First-principles data

- L12 TiPd3, cobalt-for-titanium substitution (Co_Ti), 1 in 8: DFT (r2SCAN) ΔE_sub 2.6 eV
- IrNiSe4 [C2/m], S substituting for Se (next to 2 Ir and 1 Ni), 1 in 24: PET-OMat-S (machine-learned potential) (remark: doubtful: it includes the strain energy of another functional's geometry) ΔE_sub 0.0 eV
- Hf2RuRh [Fm-3m], Ag substituting for Rh, 1 in 8: optB88-vdW (remark: doubtful: it includes the strain energy of another functional's geometry) ΔE_sub 2.1 eV
- Ni2AuSn [I4/mmm], arsenic-for-tin substitution (As_Sn), 1 in 8: DFT (PBEsol) ΔE_sub 0.5 eV
- ordered In0.25Ga0.75N [R3m], cadmium-for-indium substitution (Cd_In), 1 in 4: MS1 (remark: doubtful: it includes the strain energy of another functional's geometry) ΔE_sub 2.0 eV
- MgO2 [Pa-3], Ba substituting for Mg, 1 in 16: DFT (PBEsol) ΔE_sub 1.5 eV
- Sc5As4S [I4/m], phosphorus-for-arsenic substitution (P_As), 1 in 16: DFT (r2SCAN) ΔE_sub -0.2 eV
- SrAl2Se4 [Cccm], mercury-for-aluminum substitution (Hg_Al), 1 in 16: optPBE-vdW (remark: doubtful: it includes the strain energy of another functional's geometry) ΔE_sub 3.5 eV
- ordered Sn0.25Ge0.75O2 [P2/m], zirconium-for-tin substitution (Zr_Sn), 1 in 4: hybrid DFT (HSE06) (remark: doubtful: it includes the strain energy of another functional's geometry) ΔE_sub -5.2 eV
- tetragonal indium(II) telluride [I4/mcm], iodine-for-tellurium substitution (I_Te), 1 in 16: PET-OMat-S (machine-learned potential) ΔE_sub -0.2 eV
- MoCo3Si5 [I-4m2], nickel-for-cobalt substitution (Ni_Co) (next to 8 Si), 1 in 12: SevenNet-0 (machine-learned potential) ΔE_sub 0.0 eV
- NpOs2Si2 [I4/mmm], platinum-for-osmium substitution (Pt_Os), 1 in 10: MACE-MPA-0 (machine-learned potential) ΔE_sub -0.9 eV